DFT results

Calculations on Ag on Zn's site next to Mg on Zn's site in wurtzite ZnO (P63mc) (charge +1, spin 1, about C1 symmetry, nucleus: Zn with 4 O at 1.95 to 2.03 Å, 3.31 Å from the atom with the most spin) with DD-PBE0 on HSE06 geometries (remark: the isotropic part lacks core polarization) yield a ⁶⁷Zn Fermi contact parameter a of -5.13 MHz and an axial hyperfine parameter b(⁶⁷Zn) (where A∥ = a + 2b) of -0.50 MHz.